First-principles data

crystal, symmetry, case, method, remark, result, measured
stannite Cu2CdGeSe4, I-42m, "(100) surface, 8.6 Å film", PBEsol, -, specific surface energy 0.71 J m⁻², -
GeSiCSn, P3m1, -, r²SCAN, doubtful: it includes the strain energy of another functional's geometry, formation energy 0.37 eV/atom, -
S-MgCuAl2, -, "(0 0 1) surface, 7.0-Å-thick slab", r²SCAN, -, DOS near EF (about ±0.2 eV) 0.366 states/eV per atom, -
W3MoSi8, P2/m, "As substituting for Si (site 1 of 4), 6.25% As", r²SCAN, -, lattice parameter along the a axis 4.529 Å; b 4.558 Å; lattice parameter c 7.879 Å; average of the 10 shortest interatomic distances from the doping site 2.654 Å; per-atom volume change ΔV/V0 1.006 %, -
AgIr3, Pm-3m, -, PBE, -, "DOS near EF (about ±0.4 eV) 1.484 states/eV per atom; Drude plasma energy ħω_p averaged over directions 6.176 eV; bulk resistivity × MFP, directional mean 5.066 10⁻¹⁶ Ω m²; enthalpy of mixing ΔH_mix with respect to pure Fm-3m iridium and Fm-3m silver 472.0 meV/atom", -
NbSnS4, P2/m, "sheet, 2 layers", optB88-vdW, -, workfunction 6.18 eV, -
fcc Co, -, "(0 0 1) surface, 3.5-Å-thick slab", revPBE, -, workfunction 4.11 eV, "Co (fcc, Fm-3m): work function 5 eV"
Hf2Ti2NbN5, Imm2, "(010) surface, 8.8 Å film", PBE, doubtful: it includes the strain energy of another functional's geometry, specific surface energy 1.32 J m⁻², -
cubic SrTiO3, -, "Nb-for-Ti substitution, site fraction 1/8", AM05, doubtful, total magnetic moment per cell 0.114 Bohr magnetons; largest atomic spin magnetic moment 0.028 Bohr magnetons, -
Mo2SeTe3, P3m1, "S substituting for Se, 1 in 4", LDA, -, calculated widest DOS gap near the Fermi level EF 0.464 eV; calculated occupied-unoccupied gap 0.464 eV, -
HfZrTi2S8, P2, -, PBE, doubtful, static dielectric constant κ 57.3, -
K2PtC2, P-3m1, "(11-20) surface, 12.7-Å-thick slab", r²SCAN, -, average nearest-neighbour interatomic distance 2.048 Å; distance between the top and bottom atomic planes of the slab 10.16 Å; minimum interatomic distance 1.261 Å, -
IrPd, R-3m, "(11-20) surface, 6.8-Å-thick slab", PBEsol, -, workfunction 4.92 eV, -
AgCuF4, P2_1/c, "(0 0 1) surface, 11.4-Å-thick slab", PBE, -, workfunction 6.93 eV, -
antifluorite K2O, Fm-3m, "Cl substituting for O, 1 in 8", r²SCAN, -, calculated widest DOS gap near the Fermi level EF 1.805 eV; calculated occupied-unoccupied gap 0.000 eV, -
Zn2SSe, R3m, "(11-20) surface, 4.0-Å-thick slab", HSE06, -, E_vac − E_VBM 6.66 eV, -